At the r2SCAN level, the (103) surface plane of La₃Al₄O₇ (I4/mmm) shows a work function of 2.2 eV.
According to r2SCAN+rVV10, with independent particles, VCrB₈ (P2/m) has a k_film(248 nm) of 2.17 and a refractive index n of the film at 248 nm of 2.56.
At the r2SCAN's bands fitted to HSE06's (with spin-orbit coupling) level, barium hafnium sulfide (Pnma) (temperature: 600, bands: hse06, carriers: electrons, doping: 19) shows a band gap used in the calculation (HSE06 with spin-orbit coupling) of 1.93 eV.
According to PBEsol, Sc₃O₄ (Fd-3m) has a shear modulus of 57 GPa and a tensile modulus of 154 GPa.
At the r2SCAN level, B2 ScCu (Pm-3m) shows a density ρ of 5.32 g/cm^3, an E_compound − E_competing phases of -36 meV per atom, a cohesive energy per atom of 4.23 eV per atom and a N(EF) of 0.62 per eV per atom.
At the r2SCAN+rVV10 level, AsSF (P2₁2₁2₁) shows a formation energy from the elements of -1.1 eV per atom.
At the r2SCAN level, Pt₃AlO₆ (P2₁/m) shows a V/N of 12 Å³ per atom.
At the Boltzmann equation in r2SCAN level, TiTaIrPtGe₂ (Pmc2₁) (remark: without scattering by electrons; metallic, and in good metals electrons carry most of the heat; the lattice part leaves out scattering by electrons, so may be too high) shows a r2SCAN Boltzmann-transport lattice thermal conductivity anisotropy (highest/lowest direction) at 300 K of 1.09, a lattice thermal conductivity along the least conductive direction at 300 K (BTE, r2SCAN) of 4.91 W/m·K and an average κL (r2SCAN, 300 K) of 5.1 W/m·K.
At the r2SCAN+rVV10 level, ordered CsW₁.₅Mo₁.₅Se₃ (P-6) (temperature: 300) shows a lattice contribution to the c-axis thermal conductivity at 300 K from Boltzmann transport theory at the r2SCAN level of 7.77 W/m·K.
According to r2SCAN, the (111) surface of Pd16S7 (I-43m) has a surface energy σ of 1.1 J m-2.
According to r2SCAN, NaCa₃Ni₄H₁₂ (Im-3m) has a V/N of 8 Å³ per atom.
At the r2SCAN+rVV10 level, Cs₂AlRe(CN)₆ (Fm-3m) shows a bulk elastic modulus of 92 GPa.